formula, space group, system, theory, remark, result
reaction W(Cp)* → W(cyclo[CCHCHCHCH])* + H* on W(110), -, -, optB88-vdW//rev-vdW-DF2, the same calculation in rev-vdW-DF2 missed its lab check, activation energy from the adsorbed reactant 0.75 eV
bare Ru(0001) surface, -, "reaction Ru(EtCp)2 → C14H17Ru* + H* (by C-H scission; Ru(EtCp)2 = bis(ethylcyclopentadienyl)ruthenium) at a full inhibitor layer of bis(dimethylamino)dimethylsilane (bound by SiMe2(NMe2)2 → SiC6H17N2* + ½ H2; 1.9 per nm²), less one molecule per cell,, cell footprint 1.57 nm²", optB88-vdW//r2SCAN+rVV10, not checked against measurements; an unconfirmed saddle, "energy of the transition state with respect to the separated reactants -0.58 eV; Ea from the adsorbed state 0.74 eV; change in transition-state energy on inhibition, inhibited minus uninhibited, most favourable site on each surface 1.10 eV"
the aqueous oxidation of the Ge-H bond of GeH(SiH3)(OH)-H (a cluster model of SiGe) by HO2⁻, -, "3 further explicit waters, etchant at 1 mol/L, multistep oxidation", ωB97M-V/SMD//B3LYP-D4, "this method missed its lab check; probably too high, as this functional overestimates saddles with a long O-O bond; ωB97M-V's barriers for Ge and SiGe are far above those from measured etch rates", maximum Gibbs energy rise from the reactants or any minimum to a later transition state at 25 °C 113.7 kJ/mol; log10 of the pseudo-first-order Eyring rate constant per bond in s⁻¹ at 25 °C and 1 mol/L etchant -7.1; base-10 logarithm of the second-order rate constant per bond in L/(mol·s) from the Eyring equation at 25 °C and infinite dilution -7.1
rutile TiO2, "P4_2/mnm, no. 136", "iron-on-titanium substitution, charge +1, spin 3/2, about C2v symmetry, nucleus: O with 1 Fe at 1.77 Å and 2 Ti at 2.11 Å, 1.77 Å from the atom with the most spin", PBEsol on HSE06 geometries, this charge is never the stable one; the ground state is unsure, ¹⁷O hyperfine coupling (Axx + Ayy + Azz)/3 -2.69 MHz; anisotropic ¹⁷O hyperfine coupling constant b (A∥ = a + 2b) 7.17 MHz; nuclear quadrupole coupling constant of ¹⁷O -6.17 MHz; net spin within the atom's Voronoi cell 0.161 electrons
CH3* → CH2* + H* on the Si-terminated NiSi2(111) surface, -, -, harmonic transition-state theory on RPBE//rev-vdW-DF2, -, "log10 of the forward rate constant in s⁻¹ at 200 °C -7.7; log10 of the forward rate constant in s⁻¹ at 300 °C -4.2; log10 of the forward rate constant in s⁻¹ at 400 °C -1.7; common logarithm of the rate constant of the back reaction in s⁻¹ per site, at 300 °C and unit coverages 5.6"
"O-deficient, In-doped monoclinic Hf0.5Zr0.5O2 (P21/c), 18.8% of cation sites holding In and 4.69% of O sites empty for charge neutrality", -, "fully relaxed, single Hf13Zr13In6O61 SQS", PBEsol, not checked against measurements; the polar phase is strongly distorted; a more distorted form of the stress-free polar phase is lower, relative energy with respect to the ferroelectric Pca2_1 phase -55.1 meV per formula unit
"CH2CC* on the Si-terminated RhSi(011) surface (MnP structure type, axes b < a < c)", -, -, RPBE//rev-vdW-DF2, the same calculation in rev-vdW-DF2 missed its lab check, formation energy ΔEf with respect to gaseous CH4 and H2 5.65 eV
gas-phase reaction Mo(MeCp)(CO)2(NO) + Si(NH2)4 → Mo(NH2)(CO)2(NO) + Si(NH2)3(cyclo[C(CH3)CHCHCHCH]), -, second reactant: a molecular model of an amino group; surface modeled: silicon nitride, transition-state theory with Eckart tunneling on ωB97M-V//ωB97X-D3(BJ), "not checked against measurements; in ωB97M-V at 300 °C it's limited by the products' separation, so only an upper bound; another of the model's groups binds in the highest saddle, which may lie too low", "log₁₀ reaction probability per collision (100 °C, high-pressure limit) -36.2; log₁₀ reaction probability per collision (200 °C, high-pressure limit) -28.0; log₁₀ reaction probability per collision (300 °C, high-pressure limit) -23.0; log₁₀ reaction probability per collision (400 °C, high-pressure limit) -20.4"
the reaction BH2N(C(CH3)(NCH3))(CH3)* → Me-amd* + BH2* on Rh(111), -, "Me-amd: N,N'-dimethylacetamidinate", harmonic transition-state theory on r2SCAN+rVV10//rev-vdW-DF2, the same calculation in rev-vdW-DF2 missed its lab check on barriers; the slab's lower magnetic state isn't used, "log10 of the forward rate constant in s⁻¹ at 200 °C 4.5; log10 of the forward rate constant in s⁻¹ at 300 °C 6.1; log10 of the forward rate constant in s⁻¹ at 400 °C 7.2; common logarithm of the rate constant of the back reaction in s⁻¹ per site, at 300 °C and unit coverages 8.1; reactive sticking coefficient at 300 °C (log10) 0.0"
pristine MgO(100), -, "surface Mg atom (bonded to 5 O, and to O of the adsorbate; 0.1 Å above the adsorbate-free surface's top heavy atom; one of 2 alike) beside reacted acetylacetone (enol) (split into C5H7O2 (on Mg) and H (on O)), surface coverage 0.71 nm⁻²", HSE06 ΔSCF on r2SCAN+rVV10 geometries, other products may be lower, Mg 2p3/2 BE shift from the substrate signal 0.58 eV
a-InGaZnO (In:Ga:Zn = 10:1:1) with one O atom replaced by N, -, "at an O site with original In–O bond lengths of 2.01, 2.12 and 2.14 Å", r²SCAN, "a learned potential made the glass; not checked against measurements, and a related check on crystals missed; one site in one model", "V_O filling energy per ½N2 (charge 0 vacant, -1 occupied, εF at the CBM, negative if energy is released) 1.86 eV; V_O filling energy per ½N2 (charge +2 vacant, -1 occupied, εF at the CBM, negative if energy is released) 1.98 eV"
"RuAl(001)/BaTiO3(001)/RuAl(001) capacitor (P4mm film, Ru-terminated electrodes) under short-circuit boundary conditions", -, "16 cation planes thick, ending in TiO2 below and BaO above, CsCl-type RuAl strained to fit the film, abrupt single-domain model, polarized toward the top interface", spin-polarized r2SCAN+rVV10 on geometries relaxed without spin, "the same calculation in HSE06 missed its lab check; the electrode is strained by up to 5.9%; carriers spilled into the film in r2SCAN+rVV10, so barriers and fields reflect a pinned band edge, not the interface", Φn (P pointing away from the interface) 0.55 eV; conduction-band offset from the electrode Fermi level (P toward the interface) -0.15 eV; hole barrier Φh at the interface with negative bound polarization charge 1.65 eV; depth of the valence-band maximum below the electrode Fermi level (P toward the interface) 2.35 eV
single gas-phase pair of neutral P and In atoms, -, most stable electronic state found, scalar-relativistic r2SCAN, -, energy of the next electron configuration found above the lowest at 2 Å separation 0.22 eV; energy of the next electron configuration found above the lowest at 2.2 Å separation 0.60 eV
"slab model of the orthorhombic Pca21 HfO2 (100) surface (free-standing, 6 cation layers)", -, "polar axis [001], bare (1×2) slab, 2 Al on Hf sites and 1 oxygen vacancy per 51 Å², dopants in the 2nd cation layer", PBEsol on r2SCAN+rVV10 geometries, the same calculation in r2SCAN+rVV10 missed its lab check; the doped film is only metastable; the doped film is only metastable with the dopants in the middle, "Al segregation energy ΔE_seg (mid-film reference, negative when energetically preferred) -0.394 eV per Al"
gas-phase reaction [InMe2Cl]2 → 2 InMe2Cl, -, -, PBE0-D3(BJ), -, "dissociation enthalpy ΔH at 298 K 130.9 kJ/mol; ΔrS(298 K, 1 bar) 165 J/(mol K)"
α-Al2O3, R-3c, "Au on Al's site, in its lowest form at each charge", r²SCAN, not checked against measurements, "(-1/0) thermodynamic transition level above the valence band edge 3.07 eV; pressure dependence of the (0/-1) level above EV, d(ET − EV)/dP 15 meV/GPa; pressure coefficient of the depth of the (0/-1) charge transition level below the conduction band edge 34 meV/GPa"
amorphous InGaZnO4 (cooled at 3 K/ps), -, "O atom (bonded to 2 In and 1 Zn; 3.81 Å from the defect) at interstitial H (charge +1; as a hydroxyl; nearest metals Zn at 2.6 Å, Ga at 2.6 Å, Zn at 2.7 Å, In at 2.8 Å and In at 3.2 Å)", r²SCAN, such values missed their lab check; a learned potential made the glass; includes a lasting rearrangement of the glass, C_Q(¹⁷O) 5.33 MHz; quadrupolar asymmetry parameter ηQ 0.38
amorphous phase of In-Ga-Zn-O with 3:1:1 cation stoichiometry, -, "O atom (neighbours Zn at 2.02 Å (which has 4 O), In at 2.06 Å (4 O), In at 2.22 Å (6 O), Zn at 2.22 Å (5 O); 2.63 Å from the defect) at an O vacancy holding two H (charge 0; as two H on metals; the missing O was bonded to 1 In and 3 Zn; nearest metals Zn at 1.9 Å, Zn at 2.1 Å, In at 2.1 Å, Zn at 2.8 Å and Zn at 3.3 Å)", r²SCAN, not checked against measurements; a learned potential made the glass; with the core hole its sign may differ, "initial-state O 1s core-level shift (CLS) from the mean O binding energy in the defect-free film 0.21 eV; ΔEB(O 1s, initial state) with respect to the same site in the defect-free cell 0.41 eV"
tetragonal (P42/nmc) HfO2 with Sc on 6.25% of the cation sites and Nb on 6.25% of the cation sites, -, "stress-free, one quasi-random Hf28Sc2Nb2O64 cell", r2SCAN+rVV10, "the tetragonal cell is distorted, and is tetragonal only on average", effective CN of Sc 6.2; mean bond length at Sc sites 2.147 Å; effective CN of Hf 6.6; mean bond length at Hf sites 2.131 Å; effective CN of Nb 4.6; mean bond length at Nb sites 1.938 Å
substitutional Cu on the N site (Cu_N) in freestanding monolayer h-BN, -, -, HSE06, -, stable charge state at midgap Fermi level 0.00 e; highest thermodynamically stable charge state 1 e; lowest stable charge state -1 e
HfZrO4, Pc, "W on Hf's site, net spin 2 μB at charge -2 and 1 μB at charge -3", HSE06, one charge is never the lowest (negative U); such energies were too low in their lab check, "vertical excitation energy from the defect level to the CBM, initial charge state -3 1.87 eV"
HfO2 (Pca2₁) doped with Si at 6.25% of the cation sublattice, -, "Hf30Si2O64 SQS supercell, one configuration, matched to the polar phase's (111) plane at 0% biaxial strain, own lowest-energy orientation", HSE06 on r2SCAN+rVV10 geometries, not checked against measurements, "offset of the highest occupied level from that of the polar Pca2_1 film, aligned at the anions 0.00 eV; E_CBM − E_CBM(polar Pca21 film), aligned at the anions 0.00 eV"
GaN, "P6_3mc, no. 186", "ordered alloy with In substituting for 1 of 4 Ga atoms, wurtzite phase, neutral Ga3InN4 cell with P3m1 symmetry, In ordered in complete (0001) layers, under uniaxial tensile stress along [0001]", r²SCAN, -, true stress at 14% elongation 32.0 GPa; true stress at 14.6% elongation 31.9 GPa; true stress at 15% elongation 31.6 GPa; true stress at 15.6% elongation 31.3 GPa; true stress at 16.2% elongation 30.6 GPa; true stress at 17.5% elongation 26.9 GPa
gas-phase dissociative ionization e⁻ + BMe(NMe2) → B(NMe2) + CH3⁺ + 2 e⁻, -, -, CCSD(T)//ωB97X-D3(BJ), not checked against measurements, 0 K thermochemical threshold energy 12.61 eV